Computed values

Task: estimate the HSE result for Ta_Hf-Y_Hf in ferroelectric orthorhombic hafnium dioxide (defect charge +1, electron spin 1/2, point symmetry ~C1) (remark: the electron may be partly the host's own).
Answer: net spin on all the Hf atoms -0.04 electrons, net spin on all the O atoms 1.04 electrons, net spin on all the Ta atoms 0.00 electrons and net spin on all the Y atoms 0.00 electrons